DFT results

## orthorhombic Ni$_{3}$Co$_{4}$Ru in Pmmm
DFT-r2SCAN results
density of electronic states g(E) within roughly 0.4 eV on either side of the Fermi level: 0.879 states/eV per atom
degree of spin polarisation around E$_{F}$: -53.44 %
highest spin moment of any atom: 2.045 Bohr magnetons

## monoclinic Ag$_{5}$Te$_{2}$Se in C2/c
OFR2 results
density of electronic states g(E) within roughly 0.4 eV on either side of the Fermi level: 0.379 states/eV per atom

## monoclinic Pt$_{2}$Hf$_{2}$Se$_{5}$Te$_{3}$ in Pm, neutral V$_{Te}$ center (site 3 of 3), supercell size: 24 atoms
r²SCAN+D3(BJ) results
density of electronic states g(E) within roughly 0.4 eV on either side of the Fermi level: 0.243 states/eV per atom

## cubic Cr$_{2}$W in Fd-3m, neutral V$_{W}$ center, supercell size: 24 atoms
optPBE-vdW results
density of electronic states g(E) within roughly 0.4 eV on either side of the Fermi level: 1.106 states/eV per atom